{"formula": "LaGaAl", "sg": "P63/mmc", "case": "germanium substituting for gallium, 1-in-8 replacement", "xc": "MS-PBEl", "remark": "doubtful: it includes the strain energy of another functional's geometry", "energy of substitution [eV]": -0.48}